Simulation summary

Compound, Space group, Functional, Result
RbAg2VS4, Ama2, r2SCAN+rVV10, E_form -0.8 eV/atom
ScOI, "C2/m, no. 12", HSE06, computed E_g (direct) 3.31 eV
KSrIrH6, "F-43m, no. 216", HSE06, computed VBM–CBM gap 4.6 eV
LiAu3, "Pm-3m, no. 221", PBEsol, density ρ 15.69 g/cm^3; density of states at the Fermi energy 0.30 per eV per atom
Ba2Zn3I, "R-3m, no. 166", r2SCAN+rVV10, E_form -0.7 eV/atom
K2NiFeO4, "I-4, no. 82", r2SCAN+U, E_form -1.5 eV/atom
MgZnO2, "R-3m, no. 166", "a calculation of effective masses (r2SCAN on HSE06's structure, without spin-orbit coupling)", "⟨m_h*⟩ 2.17 m₀; m*_DOS,e 0.30 m₀; lightest principal electron mass 0.30 m₀; largest principal value of the conduction-band effective mass tensor 0.31 m₀; energy separation to the next conduction band at the CBM 4.04 eV; hole DOS mass 4.03 m₀"
tetragonal BiOBr, P4/nmm, r2SCAN, electronic part of the relative permittivity (ε_el) 5.70; minimum optical phonon frequency at q = 0 53 cm^-1; highest Γ-point phonon frequency including LO–TO splitting 522 cm^-1; smallest principal static dielectric constant 7.26